Simulation summary

hybrid DFT (HSE06) predicts that the (11-20) surface of PbSnO3 (space group R-3) (5.5 Å thick film) has an ionization potential (IP) of 6.9 eV.

mBEEF gives the (010) surface of SrMgSn (space group Pnma) (9.7 Å film) an ionization potential (IP) of 3.2 eV.

SCAN+rVV10 gives the (110) surface of SrV2O6 (space group C2/m) (6.7 Å film) (remark: doubtful: the cells may differ in a second way, such as a distortion that only some of them made, so their differences needn't come from the stated change) an ionization potential (IP) of 7.0 eV.

SCAN+rVV10 gives S substituting for Se (site 1 of 2) in a sheet of ReSeTe (1 in 12) (remark: doubtful) an ionization potential (IP) of 5.0 eV.

r²SCAN+rVV10 predicts that a sheet of InGa2Te3 (space group Cm) (1 layer) has an ionization potential (IP) of 5.3 eV.

HSEsol predicts that the (11-20) surface of KLi2AcBi2 (space group P-3m1) (4.9 Å thick film) has an ionization potential (IP) of 3.6 eV.

r²SCAN+D3(BJ) gives an atomically thin sheet of α-TiCl3 (space group R-3) (layer number N = 1) an ionization potential (IP) of 5.7 eV.

HSEsol gives the (11-20) surface of CdInSbSe (space group R3m) (13.4 Å thick film) an ionization potential (IP) of 5.3 eV.

DFT (r2SCAN) predicts that the (11-20) surface of KNaPH (space group P3m1) (9.9 Å thick film) has an ionization potential (IP) of 3.1 eV.

r²SCAN+rVV10 gives the (001) surface of NiSeS (space group P213) (5.7 Å thick film) an ionization potential (IP) of 5.2 eV.

DFT-PBEsol predicts that the (010) surface of Mg2ZnO3 (space group Ama2) (4.0 Å film) has an ionization potential (IP) of 5.7 eV.

hybrid DFT (HSE06) predicts that the (001) surface of KBr3 (space group P-1) (7.0 Å thick film) has an ionization potential (IP) of 6.9 eV.

mTASK predicts that an atomically thin sheet of LiYI4 (space group P2/m) (2-layer stack) has an ionization potential (IP) of 6.9 eV.

HISS predicts that the (11-20) surface of Ba2AuN (space group R3m) (7.9 Å thick film) has an ionization potential (IP) of 3.0 eV.

BEEF-vdW gives the (100) surface of MgBeZn2O4 (space group I-42m) (4.4 Å thick film) an ionization potential (IP) of 5.8 eV.

HISS+SOC predicts that the (100) surface of In2AlAs2Sb (space group I-4m2) (6.5 Å thick film) has an ionization potential (IP) of 5.2 eV.